According to r²SCAN+rVV10, the reaction Mg-O + HF → Mg-F + H-O of one molecule with one Mg-O bond in amorphous MgAl2O4 (at one 2.2 Å bond picked as typical, with the attacked Mg bonded to 5 O, and the leaving O to 2 Al and 2 Mg at angles of 90°, 95° and 106° to the bond, in the product) (remark: a learned potential made the glass; other bonds change too; the molecule falls apart with no barrier) has a Bader charge of the attacked Mg of 1.69 e, a Bader charge of the leaving O of -1.49 e, a Bader charge of the molecule's F of -0.91 e and a Bader charge of the transferred H of 0.62 e.